Calculated properties

compound & space group & theory & atomic volume [A^3/atom] \\
\hline
Fe₂Co₅ & R-3m, #166 & DFT (r2SCAN) & 11.2 \\
Y₃Mg₃PtGe₂ & P-62m, #189 & DFT (r2SCAN) & 21.6 \\
Ta₄FeAs & P4/mcc, #124 & DFT (r2SCAN) & 16.3 \\
ScFe4In & F-43m & DFT (r2SCAN) & 14.8 \\
BaFeOsO₆ & P312, #149 & r2SCAN+U & 14.9 \\
Sn3Sb2As & I4/mmm & r2SCAN+rVV10 & 26.9 \\
Mg₂Ag₄Zn & Cmmm, #65 & DFT (r2SCAN) & 18.5 \\
C₁₄H₁₈N₂O & P-1, #2 & r2SCAN+rVV10 & 8.3 \\
Nb₄SnB₂S & P-6m2, #187 & DFT (r2SCAN) & 15.3 \\
BaMg5Cu2 & Immm & DFT (r2SCAN) & 23.7 \\
Y₂Ni₄PtAs₃ & P-4m2, #115 & DFT (r2SCAN) & 15.9 \\
HoNiGe & Pnma, #62 & DFT (r2SCAN) & 17.3 \\